First-principles data

GGA-PBE run on Hf2Ta3 in C2/m, (110) facet, slab thickness = 8.8 Å (remark: doubtful: it includes the strain energy of another functional's geometry) finished: specific surface energy = 2.31 J/m²
PBE0@PBE run on wurtzite CdTe, (11-20) facet, slab thickness = 6.9 Å finished: IP = 6.30 eV; vs experimental value: CdTe (F-43m): ionisation energy = 5.8 eV
AM05 run on LiTiO2 in P4/mmm finished: DOS within ~0.2 eV of EF = 0.287 states/eV per atom, ⟨vF⟩ = 5.442 10⁵ m/s
GGA-PBEsol run on wurtzite ZnO, zinc-site copper (Cu(Zn)), 1/18 substitution (remark: doubtful) finished: total spin magnetic moment of the cell = 1.003 μ_B, maximum local spin moment = 0.551 μ_B
LDA run on FePdSi2 in P21 finished: calculated E_gap = 0.00 eV
GGA-PBE run on WTiN2 in P-3m1, (10-10) facet, slab thickness = 9.8 Å finished: E_vac − EF = 3.89 eV
r²SCAN run on GaAlNP in P3m1, (11-20) facet, slab thickness = 5.2 Å finished: specific surface energy = 0.75 J/m²
MACE-MPA-0 (machine-learned potential) run on Hf3ZrO8 in Amm2, neutral oxygen vacancy (V(O)) (site 5 of 6), 24-atom supercell, elemental reference states finished: formation enthalpy = 5.87 eV
PBEsol+D3(BJ) run on Mg4AlSb in R-3m, (11-20) facet, slab thickness = 7.0 Å finished: E_vac − EF = 3.95 eV
GGA-PBE run on In3Al2As5 in Imm2 (remark: doubtful: the gap is so narrow that the bands may be inverted) finished: average electron effective mass = 0.03 m_e
rev-vdW-DF2 run on ScGe2SbTe5 in P3m1, neutral Sc-on-Sb antisite, 36-atom cell finished: average outward displacement of the defect's nearest neighbors = -0.144 Å, maximum change in position of a host atom = 0.267 Å
TPSS run on InGa2Al3P6 in P31m, neutral In-on-Al antisite, 36-atom cell, from the pure elements (remark: doubtful: it includes the strain energy of another functional's geometry) finished: formation enthalpy = 0.93 eV
GGA-PBEsol run on Nb, (001) film, approximately 10 Å thick, with Ag on the outermost Nb sites finished: DOS within ~0.2 eV of EF = 1.035 states/eV per atom
LDA run on LaRu3Ge2 in P6/mmm finished: volume = 16.9 Å^3/atom
r²SCAN run on monoclinic Cu2GeS3, (010) facet, slab thickness = 5.6 Å finished: IP = 5.32 eV
GGA-PBE run on Rb3Bi, (0001) film, about 12 Å thick finished: CBM depth below vacuum = 2.11 eV